Calculated properties

Formula & Space group & System & Method & Transition-state lithium magnetic moment [Bohr magnetons] & Transition-state relaxation volume [Å3] & Closest Li-Al contact in the saddle-point configuration [Å] \\
\hline
aluminium (Al) & No. 225 & Li diffusion by exchange with a vacancy, on Al's site, paired with a vacancy of Al & DFT (r2SCAN) & 0 & 0.6 & 2.77 \\